{"compound": "amorphous SiO2 film surface with an areal OH density of 4.1/nm²", "system": "bis(2,4-dimethylpentadienyl)ruthenium adsorbed on a full inhibitor layer of (dimethylamino)trimethylsilane (bound by SiMe3(NMe2) + H* → SiC3H9* + C2H7N; 2.8 per nm²), A = 1.45 nm² per cell", "method": "transition-state theory on ωB97M-V//r²SCAN+rVV10", "remark": "not checked against measurements; one patch of a glass that a learned potential made; the slab has a lower form; with estimated vibrations", "log10 of the first-order rate constant for molecular desorption in s⁻¹ at 150 °C": 11.8}